DFT results

Calculations on formation of the Cl⁺ fragment ion from gaseous GeCl₂Br₂⁺ by neutral loss of GeClBr₂ with ωB97M-V//ωB97X-D3(BJ) (remark: not checked against measurements) yield a dissociation energy at 0 K of 6.16 eV.
Calculations on the gas-phase dissociation SiMe2(iPr)⁺ → SiMe2 + iPr⁺ with ωB97M-V//ωB97X-D3(BJ) (remark: not checked against measurements) yield a dissociation energy at 0 K of 3.52 eV.
Calculations on the gas-phase dissociation InMe2(NCO)⁺ → InMe2⁺ + NCO with ωB97M-V//ωB97X-D3(BJ) (remark: not checked against measurements) yield a dissociation energy at 0 K of 0.99 eV.
With ωB97M-V//ωB97X-D3(BJ), we obtain for the gas-phase dissociation ZrOF⁻ → ZrF⁻ + O (remark: not checked against measurements) a dissociation energy at 0 K of 8.22 eV.
With ωB97M-V//ωB97X-D3(BJ), we obtain for the reaction AlOI⁺(g) → AlI⁺(g) + O(g) (remark: not checked against measurements) a dissociation energy at 0 K of 3.58 eV.
With ωB97M-V//ωB97X-D3(BJ), we obtain for the gas-phase dissociation SiCl2(SMe)⁻ → SiCl2⁻ + SMe (remark: not checked against measurements) a dissociation energy at 0 K of 3.40 eV.
With ωB97M-V//ωB97X-D3(BJ), we obtain for the gas-phase reaction TiCl₃(NSi₂H₆)⁻ → TiCl₃⁻ + NSi₂H₆ (remark: not checked against measurements) a dissociation energy at 0 K of 4.13 eV.
With ωB97M-V//ωB97X-D3(BJ), we obtain for the gas-phase dissociation Pt(MeCp)Me⁺ → PtMe⁺ + MeCp (remark: not checked against measurements; spin-contaminated; lacks the spin-orbit correction) a dissociation energy at 0 K of 4.35 eV.